First-principles data

Compound; Case; Functional; Remark; Result
InGaZnO4 in the amorphous state; "O atom (bonded to 2 In, 1 Ga and 1 Zn; 3.16 Å from the defect) at an O vacancy (charge 0; the missing O was bonded to 3 In and 1 Ga; nearest metals In at 1.9 Å, In at 2.0 Å, In at 2.5 Å, Ga at 2.5 Å and Ga at 2.9 Å)"; HSE06 on r2SCAN geometries; "such values missed their lab check; a learned potential made the glass"; ¹⁷O QCC (C_Q) 3.11 MHz
a-InGaZnO (In:Ga:Zn = 1:2:1); O atom (bonded to 2 Ga and 1 Zn at 1.84 to 1.98 Å), defect-free, quenched sample 3; r²SCAN; "such values missed their lab check; a learned potential made the glass"; "¹⁷O QCC (C_Q) 5.04 MHz; asymmetry parameter of the nuclear quadrupole interaction 0.06"
Ga2O3 in the amorphous state; "O atom (bonded to 4 Ga; 3.37 Å from the defect) at interstitial H (charge +1; as a hydroxyl; nearest metals Ga at 2.4 Å, Ga at 2.5 Å, Ga at 3.0 Å, Ga at 3.3 Å and Ga at 3.4 Å)"; LAK on r2SCAN geometries; "such values missed their lab check; a learned potential made the glass"; ¹⁷O QCC (C_Q) 2.36 MHz
amorphous oxide of In and Ga in the atomic ratio 1:5; O atom (bonded to 3 Ga at 1.86 to 2.10 Å), defect-free, quenched sample 1; r²SCAN; "such values missed their lab check; a learned potential made the glass; the sign means little, as η is near 1"; "¹⁷O QCC (C_Q) 3.95 MHz; asymmetry parameter of the nuclear quadrupole interaction 0.90"